First-principles data

1. InGa2N2As (space group Imm2), (100) surface, 6.9 Å film: r²SCAN average nearest-neighbor distance ⟨d<sub>NN</sub>⟩ 2.032 Å, distance between the top and bottom atomic planes of the slab 5.962 Å, closest atom–atom distance 1.907 Å
2. SrRuSi<sub>3</sub>(100) (space group I4mm), 8.4 Å film: r²SCAN average nearest-neighbor distance ⟨d<sub>NN</sub>⟩ 2.530 Å, distance between the top and bottom atomic planes of the slab 6.533 Å, closest atom–atom distance 2.325 Å
3. La<sub>7</sub>Bi<sub>3</sub>N<sub>2</sub>(100) (space group Cmmm), 7.7 Å film: r²SCAN average nearest-neighbor distance ⟨d<sub>NN</sub>⟩ 2.725 Å, distance between the top and bottom atomic planes of the slab 5.607 Å, closest atom–atom distance 2.283 Å
4. AuSn5P4 (space group I4/mmm), (001) surface, 13.8 Å film: r²SCAN average nearest-neighbor distance ⟨d<sub>NN</sub>⟩ 2.671 Å, distance between the top and bottom atomic planes of the slab 11.06 Å, closest atom–atom distance 2.636 Å